Calculated properties

## Rb2KVF6 in Fm-3m, no. 225
RPBE results
remark: doubtful
DOS near E_F (about ±0.4 eV): 0.384 states/eV per atom
DOS spin polarization near E_F: 100 %

## (11-20) Ga2Al3As4Sb surface in R3m, no. 160, 8.2 Å film
PBE+D3 results
E_vac − E_VBM: 4.93 eV